[transition-state theory on ωB97M-V//PBE0-D3(BJ)] the gas-phase reaction GaCl2(OiPr) → GaHCl2 + Me2CO (remark: not checked against measurements): base-10 logarithm of the high-pressure limiting rate constant (in s⁻¹) at 200 °C = -0.4, base-10 logarithm of the high-pressure limiting rate constant (in s⁻¹) at 300 °C = 1.9, base-10 logarithm of the high-pressure limiting rate constant (in s⁻¹) at 400 °C = 3.6
[transition-state theory on PBE0-D3(BJ)] gas-phase reaction GeMe3(tBu) → GeHMe3 + Me2C=CH2 (remark: not checked against measurements): base-10 logarithm of the high-pressure limiting rate constant (in s⁻¹) at 200 °C = -28.9, base-10 logarithm of the high-pressure limiting rate constant (in s⁻¹) at 300 °C = -21.4, base-10 logarithm of the high-pressure limiting rate constant (in s⁻¹) at 400 °C = -16.2